| Crystal | Space group | System | Theory | Remark | Result |
|---|---|---|---|---|---|
| amorphous phase of In-Ga-Zn-O with 3:1:2 cation stoichiometry | - | In atom (with a share of the trapped electrons; neighbours O at 2.20, 2.28, 2.29 and 2.38 Å; H at 1.83 Å; nearest metal Ga at 2.63 Å; 1.83 Å from the defect) at an O vacancy with one H 2.8 Å away (charge -1; as H on metal; the missing O was bonded to 1 In, 1 Ga and 2 Zn; the metals nearest to the vacant site are Ga at 1.5 Å, In at 1.8 Å, Zn at 2.7 Å, Zn at 2.9 Å and Zn at 3.0 Å) | r2SCAN ΔSCF | not checked against measurements; a learned potential made the glass; it may ionize in a larger cell; metals trap two of the electrons, and in HSE06 such forms are almost never as stable as charge +1; without the cell's charged background, about 0.2 eV higher per unit of positive charge | ΔBE(In 3d) relative to the In mean in the defect-free film -0.69 eV |
| indium zinc oxide (amorphous, 1 In per 1 Zn) | - | In atom (with a share of the trapped electrons; neighbours O at 2.07, 2.15, 2.31 and 2.58 Å; nearest metal In at 2.67 Å; 2.65 Å from the defect) at interstitial H (charge -1; as a hydroxyl; nearest metals In at 2.6 Å, Zn at 2.6 Å, In at 2.6 Å, In at 2.9 Å and Zn at 2.9 Å) | LAK ΔSCF on r2SCAN geometries | not checked against measurements; a learned potential made the glass; metals trap two of the electrons, and in HSE06 such forms are almost never as stable as charge +1; includes a lasting rearrangement of the glass; without the cell's charged background, about 0.2 eV higher per unit of positive charge | ΔBE(In 3d) relative to the In mean in the defect-free film -0.03 eV |
| a-Al₂O₃ on a-In₃GaZn₂O₈ | - | In atom (bonded to 1 H at 2.05 Å and 5 O at 2.09 to 2.30 Å; bonded to the added H; 1.1 Å into the amorphous In3GaZn2O8 from the interface) at an O vacancy with added H (charge +1; 0.8 Å into the amorphous In3GaZn2O8 from the interface) in a stack | PBEsol ΔSCF on HSE06 geometries | atoms' shifts narrowly missed their lab check; one small model of the interface | XPS binding-energy shift of In 3d from the same atom's defect-free value 0.44 eV; initial-state In 3d binding energy shift relative to the same atom in the defect-free structure 0.56 eV; screening part of the defect-induced In 3d core-level shift (same atom, with vs. without the defect) -0.12 eV |
| low-density amorphous structure of InGaZnO₄ at 4.75 grams per cubic centimetre | - | metal with a share of the trapped electrons at an O vacancy (charge 0) | HSE06 ΔSCF on r2SCAN geometries | not checked against measurements; a learned potential made the glass; some sites aren't minima in HSE06; some sites include a lasting rearrangement of the glass | Eb(In 3d, highest of 34 In sites) − Eb(In 3d, defect-free film mean) 0.29 eV; site-to-site variation (1σ) in the In 3d core-level shift across the 34 sites where the atom in question is In 0.36 eV; average In 3d chemical shift for indium bonded to 3 O (16 sites, relative to the mean indium binding energy in the defect-free film) -0.19 eV; average In 3d chemical shift for indium bonded to 4 O (16 sites, relative to the mean indium binding energy in the defect-free film) -0.38 eV |
| indium zinc oxide (amorphous, 2 In per 1 Zn) | - | In atom (with a share of the trapped electrons; neighbours O at 2.20, 2.22, 2.23 and 2.40 Å; nearest metal In at 2.94 Å; 3.37 Å from the defect) at interstitial H (charge -1; as a hydroxyl; nearest metals In at 2.4 Å, In at 2.7 Å, In at 2.7 Å, In at 3.3 Å and In at 3.4 Å) | LAK ΔSCF on r2SCAN geometries | not checked against measurements; a learned potential made the glass; it may ionize in a larger cell; metals trap two of the electrons, and in HSE06 such forms are almost never as stable as charge +1; without the cell's charged background, about 0.2 eV higher per unit of positive charge | ΔBE(In 3d) relative to the In mean in the defect-free film -0.37 eV |
| indium gallium oxide (amorphous, 1 In per 2 Ga) | - | In atom (with a share of the trapped electrons; neighbours O at 2.09, 2.12, 2.25 and 2.30 Å; nearest metal In at 2.82 Å; 2.74 Å from the defect) at interstitial H (charge -1; as a hydroxyl; nearest metals Ga at 2.5 Å, Ga at 2.6 Å, In at 2.7 Å, In at 3.2 Å and Ga at 3.2 Å) | LAK ΔSCF on r2SCAN geometries | not checked against measurements; a learned potential made the glass; metals trap two of the electrons, and in HSE06 such forms are almost never as stable as charge +1; without the cell's charged background, about 0.2 eV higher per unit of positive charge | ΔBE(In 3d) relative to the In mean in the defect-free film -0.60 eV |
| amorphous phase of In-Ga-Zn-O with 2:2:1 cation stoichiometry | - | metal with a share of the trapped electrons at interstitial H (charge -1; with two electrons trapped on metals) | HSE06 ΔSCF on r2SCAN geometries | not checked against measurements; a learned potential made the glass; without the cell's charged background, about 0.2 eV higher per unit of positive charge; some sites may ionize in a larger cell; some sites aren't minima in HSE06; some sites include a lasting rearrangement of the glass; most sites are probably less stable than at charge +1 | average In 3d chemical shift for indium bonded to 4 O (19 sites, relative to the mean indium binding energy in the defect-free film) -0.45 eV |
| β-gallium sesquioxide | - | In(Ga)-Oᵢ associate, charge -2, on the O site with 3 Ga at 1.84 to 1.94 Å and the Ga site with 6 O at 1.94 to 2.07 Å, atom: In with 7 O at 2.12 to 2.28 Å, part of the defect | r2SCAN ΔSCF | such values missed their lab check, which had only other elements | In 3d core-level shift with respect to In_Ga in the 0 charge state -0.85 eV; initial-state In 3d binding-energy shift with respect to the In_Ga defect with charge 0 -0.81 eV; In 3d XPS shift due to final-state effects (referenced to indium substituting for gallium in the 0 charge state) -0.04 eV |
| amorphous In-Zn oxide (In:Zn = 1:3) | - | In atom (with a share of the trapped electrons; neighbours O at 2.12, 2.23, 2.26, 2.26 and 2.45 Å; nearest metal In at 3.04 Å; 2.0 Å from the defect) at an O vacancy (charge 0; the missing O was bonded to 2 In and 2 Zn; nearest metals In at 1.5 Å, In at 2.0 Å, Zn at 2.5 Å, Zn at 2.9 Å and Zn at 3.0 Å) | HSE06 ΔSCF on r2SCAN geometries | not checked against measurements; a learned potential made the glass; includes a lasting rearrangement of the glass | ΔBE(In 3d) relative to the In mean in the defect-free film -0.28 eV |
| indium gallium oxide (amorphous, 2 In per 1 Ga) | - | In atom (neighbours O at 2.11, 2.20, 2.38, 2.39, 2.48 and 2.60 Å; H at 1.75 Å; nearest metal In at 3.06 Å; 1.75 Å from the defect) at interstitial H (charge -1; as H on metal; nearest metals In at 1.7 Å, Ga at 2.6 Å, In at 2.8 Å, In at 3.0 Å and In at 3.4 Å) | LAK ΔSCF on r2SCAN geometries | not checked against measurements; a learned potential made the glass; usually not the lowest form at this charge; includes a lasting rearrangement of the glass; without the cell's charged background, about 0.2 eV higher per unit of positive charge | ΔBE(In 3d) relative to the In mean in the defect-free film 0.09 eV |
| amorphous In-Ga-Zn oxide (In:Ga:Zn = 2:3:1) | - | In atom (with a share of the trapped electrons; neighbours O at 2.16, 2.19 and 2.28 Å; nearest metal In at 2.95 Å; 2.47 Å from the defect) at interstitial H (charge -1; as a hydroxyl; nearest metals Zn at 2.4 Å, In at 2.5 Å, In at 2.5 Å, Ga at 2.7 Å and Ga at 2.7 Å) | r2SCAN ΔSCF | not checked against measurements; a learned potential made the glass; metals trap two of the electrons, and in HSE06 such forms are almost never as stable as charge +1; without the cell's charged background, about 0.2 eV higher per unit of positive charge | ΔBE(In 3d) relative to the In mean in the defect-free film -0.38 eV |
| zinc-blende InP | F-43m | Bi on In's site, charge 0, atom: In with 4 P at 2.54 to 2.56 Å, 4.2 Å from the defect | PBEsol ΔSCF on r2SCAN geometries | such values missed their lab check, which had only other elements; one k-point can split like atoms by about 0.3 eV | ΔBE(In 3d) vs. defect-free bulk -0.01 eV |